Calculated properties

Calculations on an orthorhombic Au₂Y₅Si₂(100) slab (space group Cmce) with DFT-r2SCAN yield a surface energy of 1.15 J/m2.
Calculations on a tetragonal Pb₂Zr₆O(100) slab (space group P4/mnc) with DFT-r2SCAN yield a surface energy of 1.41 J/m2.